DFT results

With MACE-MPA-0 (machine-learned potential), we obtain for HfBa$_{2}$Se$_{4}$ (P2$_{1}$/m, no. 11) (shear strain of +3.38% between the [100] and [010] directions) an elastic strain energy of -0.471 meV atom⁻¹ and a tangential stress of -0.078 GPa.
Calculations on Fe$_{3}$Cr (P-6m2, no. 187) with DFT-r2SCAN yield an average DOS within approximately ±0.2 eV of the Fermi level of 1.254 states/eV per atom and a mean magnitude of the group velocity on the Fermi surface of 2.811 10⁵ m/s.
With DFT-PBEsol, we obtain for HgCaAs (P6$_{3}$/mmc, no. 194) a volume per atom of 23.7 Å^3/atom.
Calculations on CuAl2-type FeGe$_{2}$ with MACE-MPA-0 (machine-learned potential) yield a volume per atom of 14.6 Å^3/atom.
With r²SCAN+D3(BJ), we obtain for CuOF (Pna2$_{1}$, no. 33) a net magnetic moment μ of 0.17 μB per atom.
Calculations on Pb4Zr3O10 (I4/mmm) with MACE-MPA-0 (machine-learned potential) yield a formation energy per atom of -2.37 eV/atom.
Calculations on Ga$_{2}$Zn$_{4}$La (Cmmm, no. 65) with DFT-HSE06 yield an elastic-constant Debye temperature T$_{D}$ of 307.9 K.
Calculations on PtSrTeO$_{6}$ (P312, no. 149) with DFT-PBEsol yield a volume per atom of 14.2 Å^3/atom.
Calculations on CsAuC2 (P42/mmc) with evGW0@r²SCAN yield a calculated minimum direct band gap of 3.601 eV.
Calculations on Ni$_{9}$Fe$_{2}$Ge (P4/mmm, no. 123) with DFT-PBEsol yield an average DOS within approximately ±0.4 eV of the Fermi level of 0.827 states/eV per atom, a spin polarization around the Fermi energy of -41.41 %, a polycrystalline shear modulus in the Voigt-Reuss-Hill approximation of 100.1 GPa, an isotropic Young's modulus in the Voigt–Reuss–Hill (VRH) scheme of 260.8 GPa, a stiffness matrix element C11 of 309.2 GPa and a stiffness matrix element C12 of 178.0 GPa.
Calculations on AmO$_{2}$ (Fm-3m, no. 225) with LDA+U (remark: doubtful; without LO-TO splitting) yield a top zone-centre optical mode of 460 1/cm.
With DFT (LDA), we obtain for VKCs$_{2}$Br$_{6}$ (Fm-3m, no. 225) (remark: doubtful: the average over energy may be far from the value at the Fermi level itself, and can even change the other way) an average DOS within approximately ±0.2 eV of the Fermi level of 0.769 states/eV per atom.